| crystal | symmetry | system | functional | remark | activation energy for Ru-vacancy-mediated diffusion at equilibrium under Ru-rich conditions, referenced to the most stable site [eV] | equilibrium activation energy Q for diffusion via Ru vacancies in the Si-rich limit, measured from its lowest-energy site [eV] |
|---|---|---|---|---|---|---|
| RuSi | Pm-3m, cubic | solute Y atoms, Δμi ≤ 0 and vacancy E_f ≥ 0 as the only bounds on the rich limits, no limits from other compounds | optB86b-vdW on r2SCAN geometries | the same calculation in r2SCAN missed its lab check; may not be converged with the cell's size; this route is in doubt | 6.45 | 4.65 |